crystal & symmetry & functional & γ$_{surf}$ [J/m2] \\
\hline
(0001)-oriented hexagonal Sc$_{10}$Ge$_{3}$Sb$_{3}$ surface & P-62m, no. 189 & r2SCAN+rVV10 & 1.27 \\